Simulation summary

crystal  space group  case  method  remark  result  lab value
cubic Gd3 Mg1 O1  #221  -  r²SCAN  not the ground state  lowest zone-center optical phonon frequency (negative if imaginary) 88.84 1/cm  -
monoclinic Mn1 S4 Sn1  #10  [010], [001] shear strain component = +1.5%  r²SCAN+rVV10  -  lowest zone-center optical phonon frequency (negative if imaginary) 106.0 1/cm  -
tetragonal S5 Sn1 Sr4  #139  -  r²SCAN  -  lowest zone-center optical phonon frequency (negative if imaginary) -126.9 1/cm  -
tetragonal Pd1 V2  #129  -  PET-OMat-S (machine-learned potential)  -  lowest zone-center optical phonon frequency (negative if imaginary) 82.53 1/cm  -
rhombohedral Cu1 S2 Sc1  #160  -  r²SCAN  -  lowest zone-center optical phonon frequency (negative if imaginary) 75.86 1/cm; orientationally averaged electronic relative permittivity εr,∞ 9.055; directionally averaged lattice thermal conductivity κL at 300 K 2.223 W/mK; in-plane (⊥ c) lattice thermal conductivity at 300 K 2.465 W/mK; c-axis lattice thermal conductivity at 300 K 1.738 W/mK; isotopically pure lattice thermal conductivity κ_pure at 300 K, averaged over x, y and z 2.228 W/mK  -
rhombohedral Cu3 Rh2  #166  -  MACE-MPA-0 (machine-learned potential)  -  lowest zone-center optical phonon frequency (negative if imaginary) 85.08 1/cm  -
Ru3Ni2Al5  P2/m  -  PBEsol  -  lowest zone-center optical phonon frequency (negative if imaginary) 145.8 1/cm; electron-phonon coupling parameter 0.105; electron mean free path λ (300 K) 28.38 nm  -
rhombohedral Br6 Mg1 Sn1  #148  -  PBEsol  -  lowest zone-center optical phonon frequency (negative if imaginary) 47.37 1/cm  -
orthorhombic ordered In0.75Al0.25  #65  -  PBEsol  -  lowest zone-center optical phonon frequency (negative if imaginary) -27.95 1/cm  -
CuAsS  P-3m1  on the lattice of CuAsSe  PET-OMat-S (machine-learned potential)  -  lowest zone-center optical phonon frequency (negative if imaginary) 55.48 1/cm  -
r-boron nitride  #160  uniaxially strained by -1% along [11-20]  rev-vdW-DF2  -  lowest zone-center optical phonon frequency (negative if imaginary) 739.0 1/cm; directionally averaged lattice thermal conductivity κL at 300 K 191.7 W/mK; in-plane (⊥ c) lattice thermal conductivity at 300 K 284.3 W/mK; isotopically pure lattice thermal conductivity κ_pure at 300 K, averaged over x, y and z 240.7 W/mK  unstrained BN (adamantine): thermal conductivity 760 W/(m K) (single crystal, 298 K); unstrained BN (hexagonal, P63/mmc): thermal conductivity 400 W/(m K) (in the basal plane, 298 K, bulk, approximate)
tetragonal Fe2 Na2 O1 Te2  #139  cell parameters taken from Na2Fe2OSe2  PBEsol  -  lowest zone-center optical phonon frequency (negative if imaginary) 73.47 1/cm  -
orthorhombic ordered LaBr2I0.5Cl0.5  #38  2 GPa  r²SCAN  -  lowest zone-center optical phonon frequency (negative if imaginary) 55.88 1/cm; orientationally averaged electronic relative permittivity εr,∞ 4.438; directionally averaged long-wavelength refractive index 2.107  -
rhombohedral ordered AlP0.25As0.75  #160  -  r²SCAN  -  lowest zone-center optical phonon frequency (negative if imaginary) 64.80 1/cm; directionally averaged lattice thermal conductivity κL at 300 K 59.82 W/mK; in-plane (⊥ c) lattice thermal conductivity at 300 K 67.18 W/mK; isotopically pure lattice thermal conductivity κ_pure at 300 K, averaged over x, y and z 59.82 W/mK  -
tetragonal Ag1 Al4 La1 Mg1  #123  cell parameters taken from LaAgMgIn4  PET-OMAD-S (machine-learned potential)  -  lowest zone-center optical phonon frequency (negative if imaginary) 38.76 1/cm  -
rhombohedral Cd4 S6 Se1 Zn3  #160  2 GPa  MACE-MPA-0 (machine-learned potential)  -  lowest zone-center optical phonon frequency (negative if imaginary) 21.41 1/cm  -